{"compound": "ω-titanium", "method": "PW91", "remark": "doubtful: it includes the strain energy of another functional's geometry", "energy relative to the hcp structure [meV/atom]": -5.99}
{"compound": "cubic ceria", "system": "-1% axial strain in the [111] direction", "method": "LAK", "energy relative to the unstrained cell [meV/atom]": 0.619, "uniaxial stress, positive in tension [GPa]": -1.313}
{"compound": "GeIn", "space_group": "Pm-3m", "system": "with the lattice vectors of PdIn", "method": "DFT (PBEsol)", "density of states within about 0.2 eV of the Fermi level [states/eV per atom]": 0.447, "mean Fermi velocity [10⁵ m/s]": 13.87, "Drude plasma energy (mean over directions) [eV]": 12.85, "resistivity times mean free path, ρλ (mean over directions) [10⁻¹⁶ Ω m²]": 4.794}
{"compound": "Ni-Cu-Al compound NiCuAl", "space_group": "P3m1", "method": "DFT (PBEsol)", "bulk modulus [GPa]": 152}